{"formula": "ordered Ba0.5Ca0.5O", "sg": "Pnma", "case": "Ce_Ca defect, at the allowed chemical potentials that minimize its formation energy", "xc": "r2SCAN with HSE06 band edges", "remark": "further charges may be stable", "formation energy for E_F in the middle of the band gap [eV]": -1.54}